amorphous Sb28Se62Te10 by r2SCAN+rVV10 (remark: a learned potential made the glass) -> density ρ 5.13 g cm⁻³
amorphous P14Se86 by r2SCAN+rVV10 (remark: a learned potential made the glass) -> density ρ 4.04 g cm⁻³
a-GeTeSe (atomic ratio Ge:Te:Se = 34:39:27) by r2SCAN+rVV10 (remark: a learned potential made the glass) -> density ρ 4.937 g cm⁻³, Young's modulus E 20.016 GPa, mean coordination 2.700, average bond length 2.552 angstrom, energy of formation ΔEf -0.044 eV atom⁻¹
amorphous Zr65Ta16Si10Ti9 by r2SCAN (remark: a learned potential made the glass) -> density ρ 7.552 g cm⁻³, mean coordination 12.2, average bond length 3.102 angstrom, energy of formation ΔEf -0.049 eV atom⁻¹
a-Si–Ge–Al–O (26.4 at.% Si, 4.1 at.% Ge, 3.4 at.% Al and 66.1 at.% O) by r2SCAN+rVV10 (remark: a learned potential made the glass) -> density ρ 2.418 g cm⁻³, Young's modulus E 65.264 GPa, avg. CN of cations 3.994, average bond length 1.647 angstrom, energy of formation ΔEf -2.811 eV atom⁻¹
amorphous In73Hf27 oxide by r2SCAN+rVV10 (remark: a learned potential made the glass) -> density ρ 7.637 g cm⁻³, Young's modulus E 112.839 GPa, avg. CN of cations 5.804, average bond length 2.143 angstrom, energy of formation ΔEf -2.354 eV atom⁻¹
amorphous Ge28Sb19Se27Te26 by r2SCAN+rVV10 (remark: a learned potential made the glass) -> density ρ 5.33 g cm⁻³
a-In–Ga–Zn–O (16 at.% In, 15.2 at.% Ga, 11 at.% Zn and 57.8 at.% O) by r2SCAN+rVV10 (remark: a learned potential made the glass) -> density ρ 6.082 g cm⁻³, Young's modulus E 104.571 GPa, avg. CN of cations 4.866, average bond length 2.029 angstrom, energy of formation ΔEf -1.809 eV atom⁻¹
a-GeTeSe (atomic ratio Ge:Te:Se = 22:38:40) by r2SCAN+rVV10 (remark: a learned potential made the glass) -> density ρ 4.785 g cm⁻³, Young's modulus E 16.493 GPa, mean coordination 2.477, average bond length 2.518 angstrom, energy of formation ΔEf -0.073 eV atom⁻¹
a-Y–Zr–O (23.9 at.% Y, 13.4 at.% Zr and 62.7 at.% O) by r2SCAN+rVV10 (remark: a learned potential made the glass) -> density ρ 5.288 g cm⁻³, Young's modulus E 123.272 GPa, avg. CN of cations 6.311, average bond length 2.235 angstrom, energy of formation ΔEf -3.784 eV atom⁻¹
a-Y₂Hf₂O₇ by r2SCAN+rVV10 (remark: a learned potential made the glass) -> density ρ 7.30 g cm⁻³
a-Sn–Ga–O (23.9 at.% Sn, 11.3 at.% Ga and 64.8 at.% O) by r2SCAN+rVV10 (remark: a learned potential made the glass) -> density ρ 6.179 g cm⁻³, Young's modulus E 124.427 GPa, avg. CN of cations 5.542, average bond length 2.020 angstrom, energy of formation ΔEf -1.799 eV atom⁻¹